AlAgSr₂ (P2₁/m) was studied in HSE06, where its density of states N(E) averaged over approximately EF ± 0.2 eV equals 0.478 states/eV per atom.

Within PBEsol, TaWN (P4/nmm) is found to have a single-crystal elastic constant C33 of 591.2 GPa, a single-crystal elastic constant C44 of 157.5 GPa, a Poisson's ratio (Voigt–Reuss–Hill average) of 0.265, a longitudinal sound velocity vl (polycrystalline) of 5.922 km s⁻¹, a polycrystalline transverse sound velocity of 3.349 km s⁻¹ and a Debye temperature from elastic constants of 481.0 K.

Within MACE-MPA-0 (machine-learned potential), a carbon-on-boron substitution in Ga₂BAs₂Sb (Cm) (1 in 5) is found to have a substitution energy of 2.05 eV.

A cadmium-on-copper substitution in HgCuF₅ (C2/m) (1 in 4) was studied in r2SCAN+D3(BJ), where its substitution energy equals -0.58 eV.

Within PBEsol, a (112̄0)-oriented surface of Sn₂Pb₂MgS₅ (R3m) (4.0 Å film) is found to have an electron affinity of 3.06 eV.

A (110)-oriented surface of CdPo (F4̄3m) (11.8 Å film) was studied in HSE06 (remark: doubtful: it includes the strain energy of another functional's geometry), where its surface energy equals 0.17 J/m².

Within r2SCAN, a neutral lutetium monovacancy in LuLiRb₂Cl₆ (Fm3̄m) (40-atom cell, from the pure elements) (remark: doubtful: it includes the strain energy of another functional's geometry) is found to have a ΔEf of 12.53 eV.

Ti₅Se₂S₂ (C2/m) was studied in PBEsol, where its formation enthalpy equals -1.28 eV/atom.

A (112̄0)-oriented surface of GaTi₄C₂As (P6̄m2) (6.2 Å film) was studied in HSE06, where its density of states N(E) averaged over approximately EF ± 0.2 eV equals 0.366 states/eV per atom.

Within HSE06, Fr5RbH2Cl4 (Cm) (close pair) is found to have a closest separation of the Rb atom pair of 4.572 Å.

K2Y2Si2SeS7 (P1) was studied in r2SCAN (remark: doubtful), where its CBM effective mass equals 1.50 m_e.

Within r2SCAN+rVV10, the (110) surface of ScCo (Pm-3m) (13.0 Å film) is found to have a maximum local spin moment of 1.395 μ_B.